Simulation summary

RuTaGe (P-6m2, No. 187); PET-OMAD-S (machine-learned potential); volume: 15.0 Å^3/atom
YRu (Pm-3m); HSE06 hybrid DFT; volume: 19.4 Å^3/atom
La2NiSnO6 (P4/mmm), at 4.5 GPa; MACE-MPA-0 (machine-learned potential); volume: 12.7 Å^3/atom
C28H26Pb2 (P-1, No. 2); rVV10; volume: 10.4 Å^3/atom
Sn3Si5C8 (P3m1, No. 156), at 0.5 GPa; rev-vdW-DF2; volume: 13.2 Å^3/atom
Cd6HgTe7 (R3m); PET-OMAD-S+D3(BJ) (machine-learned potential); volume: 33.0 Å^3/atom
NbLa2LiO6 (R3, No. 146); PBE0; volume: 12.6 Å^3/atom
Pt7Al (Fm-3m), at 4 GPa; DFT-LDA; volume: 14.4 Å^3/atom